First-principles data

Q: What does r2SCAN give for zinc-blende tantalum carbide?
A: The density is 11.50 g/cm^3, the mean distance to the closest neighbouring atom is 2.084 Å, the unit-cell parameter a is 4.812 Å and the min. NN distance for Ta is 2.084 Å.
In experiments on TaC (fcc, Fm-3m), the density is 14.48 g/cm³.

Task: estimate the PBE result for yttrium thiophosphate in I-4.
Answer: density 2.797 g/cm^3, mean distance to the closest neighbouring atom 2.175 Å, unit-cell parameter a 6.312 Å, unit cell dimension c 7.395 Å and mean distance d_avg of the 4 nearest atoms from the Y site 2.726 Å

Q: What does LDA give for In2TeP in Ama2?
A: The density is 6.310 g/cm^3, the mean distance to the closest neighbouring atom is 2.716 Å, the unit-cell parameter a is 6.952 Å, the b is 10.99 Å, the unit cell dimension c is 10.70 Å and the mean distance d_avg of the 2 nearest atoms from the P site is 2.639 Å.

Task: estimate the r2SCAN+D3(BJ) result for Al6Te2Se3S in Cm.
Answer: density 3.531 g/cm^3, mean distance to the closest neighbouring atom 2.449 Å, unit-cell parameter a 19.80 Å, b 3.826 Å, unit cell dimension c 9.729 Å and lattice parameter β (conventional cell) 118.9 deg